Calculated properties

r2SCAN+rVV10 run on scandium hafnium oxide ScHfO₂ in P6₃/mmc, on the lattice of ScHfN2 finished: calculated VBM–CBM gap = 0.00 eV